{"compound": "tetragonal Ba2ZnGa4Ge3", "space_group": "P-4m2", "method": "r2SCAN", "number of 4p electrons per gallium atom in filled states": 2.3, "occupied Ga 4p band center relative to the Fermi level [eV]": -3.64, "number of 4s electrons per germanium atom in filled states": 1.4, "occupied Ge 4s band center relative to the Fermi level [eV]": -8.72, "number of 4p electrons per germanium atom in filled states": 3.0, "occupied Ge 4p band center relative to the Fermi level [eV]": -3.44}
{"compound": "hexagonal Y4ZnN2S", "space_group": "P-6m2", "method": "r2SCAN", "number of 4d electrons per yttrium atom in filled states": 1.8, "occupied Y 4d band center relative to the Fermi level [eV]": -2.76, "number of 3d electrons per zinc atom in filled states": 9.9, "occupied Zn 3d band center relative to the Fermi level [eV]": -7.21, "number of 2p electrons per nitrogen atom in filled states": 4.1, "occupied N 2p band center relative to the Fermi level [eV]": -3.68}
{"compound": "monoclinic PdGeTe3", "space_group": "C2/m", "method": "r2SCAN+rVV10", "number of 4d electrons per palladium atom in filled states": 9.2, "DOS-weighted average of E − E_VBM over occupied Pd 4d states [eV]": -2.88, "number of 4s electrons per germanium atom in filled states": 1.4, "DOS-weighted average of E − E_VBM over occupied Ge 4s states [eV]": -9.57, "number of 4p electrons per germanium atom in filled states": 2.5, "number of 5s electrons per tellurium atom in filled states": 1.8}
{"compound": "trigonal BaPaTaO6", "space_group": "P-31c", "method": "r2SCAN", "number of 5d electrons per tantalum atom in filled states": 2.3, "DOS-weighted average of E − E_VBM over occupied Ta 5d states [eV]": -3.24, "number of 2p electrons per oxygen atom in filled states": 4.8, "DOS-weighted average of E − E_VBM over occupied O 2p states [eV]": -1.89}
{"compound": "SrZn2Ti2O7", "space_group": "Imm2", "method": "r2SCAN", "number of 3d electrons per zinc atom in filled states": 9.9, "DOS-weighted average of E − E_VBM over occupied Zn 3d states [eV]": -4.76, "number of 3d electrons per titanium atom in filled states": 2.0, "DOS-weighted average of E − E_VBM over occupied Ti 3d states [eV]": -3.37, "number of 2p electrons per oxygen atom in filled states": 5.1, "DOS-weighted average of E − E_VBM over occupied O 2p states [eV]": -2.65}
{"compound": "monoclinic Cs3RbZn2Ge2", "space_group": "Pm", "method": "r2SCAN", "number of 4s electrons per germanium atom in filled states": 1.7, "DOS-weighted average of E − E_VBM over occupied Ge 4s states [eV]": -7.55, "number of 4p electrons per germanium atom in filled states": 4.1, "DOS-weighted average of E − E_VBM over occupied Ge 4p states [eV]": -1.26}
{"compound": "triclinic C3H8N10O", "space_group": "P-1", "method": "r2SCAN+rVV10", "number of 2p electrons per carbon atom in filled states": 2.1, "DOS-weighted average of E − E_VBM over occupied C 2p states [eV]": -6.51, "number of 1s electrons per hydrogen atom in filled states": 0.5, "DOS-weighted average of E − E_VBM over occupied H 1s states [eV]": -7.71, "number of 2p electrons per oxygen atom in filled states": 4.8, "DOS-weighted average of E − E_VBM over occupied O 2p states [eV]": -3.18}
{"compound": "monoclinic K5AmTaP4", "space_group": "Cc", "method": "r2SCAN+rVV10", "number of 3p electrons per phosphorus atom in filled states": 4.3, "DOS-weighted average of E − E_VBM over occupied P 3p states [eV]": -2.26}
{"compound": "trigonal La3SeS2", "space_group": "P-3m1", "method": "r2SCAN+rVV10", "number of 5d electrons per lanthanum atom in filled states": 2.1, "number of 4f electrons per lanthanum atom in filled states": 0.2, "occupied La 4f band center relative to the Fermi level [eV]": -2.37, "number of 4p electrons per selenium atom in filled states": 4.4, "occupied Se 4p band center relative to the Fermi level [eV]": -4.36, "number of 3p electrons per sulfur atom in filled states": 4.5}
{"compound": "HgBiSb", "space_group": "P21/m", "method": "r2SCAN+rVV10", "number of 5d electrons per mercury atom in filled states": 10, "occupied Hg 5d band center relative to the Fermi level [eV]": -6.86, "number of 6s electrons per bismuth atom in filled states": 1.9, "occupied Bi 6s band center relative to the Fermi level [eV]": -11.19, "number of 6p electrons per bismuth atom in filled states": 3.2, "occupied Bi 6p band center relative to the Fermi level [eV]": -3.01}
{"compound": "tetragonal CaRh2GaGe", "space_group": "P4/nmm", "method": "r2SCAN", "number of 4s electrons per germanium atom in filled states": 1.4, "occupied Ge 4s band center relative to the Fermi level [eV]": -9.46, "number of 4p electrons per germanium atom in filled states": 2.9, "occupied Ge 4p band center relative to the Fermi level [eV]": -3.70}
{"compound": "tetragonal BaPdGa3", "space_group": "I4mm", "method": "r2SCAN", "number of 4p electrons per gallium atom in filled states": 2.2, "occupied Ga 4p band center relative to the Fermi level [eV]": -2.75}
{"compound": "monoclinic NaLiAlTi(PO4)3", "space_group": "C2", "method": "r2SCAN", "number of 2p electrons per oxygen atom in filled states": 5.1, "DOS-weighted average of E − E_VBM over occupied O 2p states [eV]": -3.02}
{"compound": "CsH2PO4", "space_group": "P21", "method": "r2SCAN", "number of 2p electrons per oxygen atom in filled states": 5.1, "DOS-weighted average of E − E_VBM over occupied O 2p states [eV]": -2.68}
{"compound": "monoclinic La6AgN3", "space_group": "P2_1/m", "method": "r2SCAN+rVV10", "number of 2p electrons per nitrogen atom in filled states": 3.8, "occupied N 2p band center relative to the Fermi level [eV]": -3.26}
{"compound": "trigonal Zr2S3", "space_group": "P-31c", "method": "r2SCAN", "number of 4d electrons per zirconium atom in filled states": 2.9, "number of 3p electrons per sulfur atom in filled states": 4.6, "occupied S 3p band center relative to the Fermi level [eV]": -4.41}